Computed values

At the HSE06 hybrid DFT level, Ba12Sr5ZnU6O36 (P-1) (spin-paired calculation) shows a formation energy of -3.1 eV per atom.
According to r2SCAN+rVV10, Na2(BH4)Br (I41/a) has a formation energy of -0.7 eV per atom.